PBEsol gives hafnon (HfSiO4) a density of 6.95 g/cm³. In experiments on it, the density is 7 g/cm³ (hafnon, zircon type).